DFT results

| Crystal | Symmetry | Functional | Atomisation energy per atom including spin-orbit effects [eV/atom] |
|---|---|---|---|
| Rb4IrO4 | C2/m | r2SCAN meta-GGA | 3.65 |
| C$_{6}$H$_{20}$N$_{2}$O$_{9}$Pt | P-1, #2 | r2SCAN+rVV10 | 4.18 |
| AlIrNiHf | F-43m, #216 | r2SCAN meta-GGA | 6.00 |
| OsRb$_{2}$O$_{2}$F$_{4}$ | C2/m, #12 | r2SCAN meta-GGA | 4.30 |
| ZrHf$_{2}$Li$_{6}$N$_{6}$ | P-31m, #162 | r2SCAN meta-GGA | 5.06 |
| HfP$_{4}$S$_{12}$ | I4$_{1}$/a, #88 | r2SCAN meta-GGA | 3.73 |
| IrNi$_{5}$Hf$_{2}$ | Pbam, #55 | r2SCAN meta-GGA | 5.71 |
| double perovskite TaAlCa$_{2}$O$_{6}$ | - | r2SCAN meta-GGA | 6.60 |
| HfPtSi | F-43m | r2SCAN meta-GGA | 6.39 |
| PtLa$_{2}$KO$_{5}$ | P4/mbm, #127 | r2SCAN meta-GGA | 5.63 |
| TaO$_{2}$Cl | Cmcm, #63 | r2SCAN+rVV10 | 6.40 |
| Hf$_{2}$Al$_{2}$Ca$_{2}$O$_{9}$ | Pbcn, #60 | r2SCAN meta-GGA | 6.81 |
| PtMgO$_{3}$ | Cmcm, #63 | r2SCAN meta-GGA | 4.61 |
| OsLi$_{2}$O$_{4}$ | P-1, #2 | r2SCAN meta-GGA | 4.82 |
| TaMg$_{2}$Li$_{3}$O$_{6}$ | C2/m, #12 | r2SCAN meta-GGA | 5.51 |
| C$_{22}$H$_{32}$N$_{8}$O$_{10}$PtS$_{4}$ | P-1, #2 | r2SCAN+rVV10 | 4.61 |